Computed values

the O–Si(IV)–O migration pathway of silicon at the interface between (110)-oriented silicon and SiO2 (model D, around site 25, 141° and 127° Si–O–Si angles) was studied in HSE06 (CP2K, on relaxed structures, arrangements: 3), where its reaction energy ΔE for the diffusion step equals 0.800 eV.
As hopping along Si⁰-Si¹⁺-O at a thick Si(001)/SiO2 interface, model G (entry 26: Si-Si 2.33 Å, Si-O-Si 137°) was studied in HSE06 (CP2K, on relaxed structures, arrangements: 3), where its reaction energy ΔE for the diffusion step equals -0.740 eV.
Within r2SCAN (CP2K, relaxed), P hopping along Si⁰-Si³⁺-O at a Si(001)/SiO2 interface, model A (entry 5: Si-Si 2.33 Å, Si-O-Si 131°) is found to have a reaction energy ΔE for the diffusion step of 2.69 eV.